the gas-phase reaction TiCp(OMe)3 + HF → TiF(OMe)3 + CpH
functional: r2SCAN-D4//PBE0-D3(BJ)
remark: not checked against measurements; the barrier from the reactants' complex may be much higher
enthalpy of activation at 298 K (one step, relative to separated reactants): 23.5 kJ/mol

gas-phase reaction SiMe3Cl + H2O → SiMe3(OH) + HCl
functional: PBE0-D3(BJ)
remark: not checked against measurements; the barrier from the reactants' complex may be much higher
enthalpy of activation at 298 K (one step, relative to separated reactants): 100.5 kJ/mol
entropy of the transition state relative to the separated reactants at 298 K and 1 bar, single step: -146 J/(mol K)

gas-phase reaction Zn(acac)2 + HF → ZnF(acac) + Hacac, acac: acetylacetonato
functional: ωB97M-V//PBE0-D3(BJ)
remark: not checked against measurements; the saddle lies below the separated products; the barrier from the reactants' complex may be much higher
enthalpy of activation at 298 K (one step, relative to separated reactants): 5.2 kJ/mol
Gibbs free energy of activation at 298 K and 1 bar (one step, relative to separated reactants): 44 kJ/mol
Gibbs free energy of activation at 500 K and 1 bar (one step, relative to separated reactants): 72 kJ/mol
Gibbs free energy of activation at 700 K and 1 bar (one step, relative to separated reactants): 100 kJ/mol

gas-phase silylation reaction SiF4 + SiH4 → SiH3SiF3 + HF
functional: PW6B95-D3(BJ)//ωB97X-D3(BJ)
remark: not checked against measurements
Δ‡H at 298 K (singlet PES, referenced to separated reactants): 282.4 kJ/mol